With r2SCAN+rVV10, we obtain for N₂ on chlorinated monoclinic HfO₂(1̄11) with 2.3 singly coordinated (terminal) and 6.9 bridging Cl per nm² (coverage 0.76 per nm², intact) a shortest adsorbate-surface N(ads)···Cl(surf) contact (non-bonded) of 3.39 Å and a largest N-N bond length change upon adsorption of 0.000 Å.